Simulation summary

## Cs3Rb2CeF9 [P-3m1]
HSE06 results
calculated band gap: 3.8 eV

## ZrCo4Au [F-43m]
r2SCAN results
states at the Fermi level: 1.01 per eV per atom